{"formula": "Pt3ZnO6", "sg": "Cmmm", "xc": "DFT-HSE06", "calculated energy band gap [eV]": 1.21}
{"formula": "SrCu2Si2", "sg": "Fmmm", "xc": "DFT (LDA)", "calculated energy band gap [eV]": 0.00}
{"formula": "Mo2CuRh", "sg": "P4/mmm", "xc": "DFT-PBEsol", "calculated energy band gap [eV]": 0.00}
{"formula": "HgPdTl₂Cl₆", "sg": "C2/m", "xc": "DFT-HSE06", "calculated energy band gap [eV]": 2.83}
{"formula": "ordered PbZn₂S₂.₅Se₀.₅", "sg": "R3m", "xc": "SCAN0", "calculated energy band gap [eV]": 2.05}
{"formula": "ordered LaAgZn₀.₅Hg₀.₅Ga₂", "sg": "C222", "xc": "r²SCAN+SOC", "calculated energy band gap [eV]": 0.00}
{"formula": "ordered PtBr₂.₅Cl₀.₅I", "sg": "Cm", "xc": "HSE06+D3(BJ)", "calculated energy band gap [eV]": 1.03}
{"formula": "BaSn2S3", "sg": "I4/mmm", "xc": "r²SCANh", "calculated energy band gap [eV]": 0.95}
{"formula": "RhPtAl2", "sg": "I4/mmm", "xc": "DFT-HSE06", "calculated energy band gap [eV]": 0.00}
{"formula": "Sc₂SrO₄", "sg": "Fd3̄m", "xc": "DFT-HSE06", "calculated energy band gap [eV]": 5.31}
{"formula": "SrZrO3", "sg": "R-3", "xc": "DFT-HSE06", "calculated energy band gap [eV]": 6.33}
{"formula": "TeAsBr", "sg": "P3m1", "xc": "DD-r²SCANH", "calculated energy band gap [eV]": 1.52}
{"formula": "SnCuAu₂", "sg": "R3m", "case": "-1.5% biaxial strain parallel to (101̄0), zero out-of-plane strain", "xc": "vdW-DF-cx", "calculated energy band gap [eV]": 0.00}
{"formula": "PbSn₄", "sg": "I4/m", "xc": "HSEsol", "calculated energy band gap [eV]": 0.00}
{"formula": "ordered CdS₀.₂₅Se₀.₂₅Te₀.₅", "sg": "P3m1", "xc": "revTPSS", "calculated energy band gap [eV]": 0.33}
{"formula": "ordered Ga₀.₇₅Al₀.₂₅Sb₀.₇₅As₀.₂₅", "sg": "Cm", "xc": "MS2", "remark": "doubtful: the gap is so narrow that the bands may be crossed or inverted", "calculated energy band gap [eV]": 0.14}